| Compound | Space group | System | Method | Remark | Result |
|---|---|---|---|---|---|
| NiAu | #221 | using the PdAu cell parameters | WC | - | near-Fermi-level density of states (DOS, window half-width ≈ 0.2 eV) 1.576 states/eV per atom; ⟨v_F⟩ 2.004 10⁵ m/s; spin polarization near the Fermi level -70.60 %; highest spin moment of any atom 0.357 μ_B |
| C6H5FN2 | P-1 | - | rVV10 | doubtful | hole effective mass (harmonic mean over directions) 4.404 mₑ |
| MnRh2Cu6 | C2/m | - | HSE | - | magnetization M 0.5 μB/atom |
| Ta3VCo2 | #42 | - | HSE | - | near-Fermi-level density of states (DOS, window half-width ≈ 0.2 eV) 0.571 states/eV per atom |
| NbSnS2Se2 | #164 | - | HSE | doubtful: it includes the strain energy of another functional's geometry | E_f -0.6 eV atom⁻¹ |
| YRu3AlSn | #194 | ε_biax = +3.6% in the (0001) plane | GGA-PBEsol | - | near-Fermi-level density of states (DOS, window half-width ≈ 0.4 eV) 1.121 states/eV per atom; strain energy per atom 33.18 meV atom⁻¹; average in-plane normal stress (+ tensile, − compressive) 7.902 GPa |
| Sn4Ge4SeSTe6 | #6 | +2% biaxial strain in (001), no Poisson relaxation | HSE | - | mean nearest-neighbor separation 2.872 Å; minimum first-shell coordination distance d_min of Sn 2.711 Å; first-shell Sn bond distance (max.) 3.477 Å |
| Zr2TiRh3 | #71 | - | GGA-PBEsol | - | E_f -0.8 eV atom⁻¹ |